Calculated properties

[r²SCAN+D4] As3SeS5I [P1]: magnetic moment per atom = 0.00 μB/atom
[DFT-r2SCAN] trigonal lead bismuth oxide (PbBi₂O₆) [No. 162]: magnetic moment per atom = 0.00 μB/atom
[DFT-PBE] tetragonal Cs₅AgSn₄ intermetallic [No. 119]: magnetic moment per atom = 0.00 μB/atom
[r²SCAN+rVV10] SrCu2S2 [P-3m1]: magnetic moment per atom = 0.00 μB/atom
[HSEsol] SrAgP [P-6m2]: magnetic moment per atom = 0.00 μB/atom
[r²SCAN+U] tetragonal manganese tungsten oxide (Mn₂WO₅) [No. 141]: magnetic moment per atom = 0.00 μB/atom
[DFT-r2SCAN] hexagonal Ni₃Ta₃SiB₂ [No. 189]: magnetic moment per atom = 0.00 μB/atom
[DFT-r2SCAN] tetragonal niobium zinc silicide (Nb₂ZnSi) [No. 140]: magnetic moment per atom = 0.00 μB/atom
[DFT-r2SCAN] orthorhombic copper titanium fluoride (CuTiF₇) [No. 74]: magnetic moment per atom = 0.00 μB/atom
[DFT-r2SCAN] tetragonal rubidium bismuth fluoride (RbBiF₆) [No. 78]: magnetic moment per atom = 0.00 μB/atom
[DFT-PBE] tetragonal lanthanum zinc bismuth oxide (LaZnBiO) [No. 129]: magnetic moment per atom = 0.00 μB/atom
[DFT-r2SCAN] Ca5GaGe2 [I4/mcm]: magnetic moment per atom = 0.00 μB/atom
[DFT-PBEsol] LiSc2SbO6 [Pmn21]: magnetic moment per atom = 0.00 μB/atom
[DFT-PBE] orthorhombic SmTl intermetallic [No. 63] (remark: 4f moments left out): magnetic moment per atom = 0.00 μB/atom
[DFT-HSE06] rhombohedral sodium actinium sulfide (NaAcS₂) [No. 166]: magnetic moment per atom = 0.00 μB/atom
[r²SCAN+rVV10] trigonal Rb₃As₂Br₉ [No. 164]: magnetic moment per atom = 0.00 μB/atom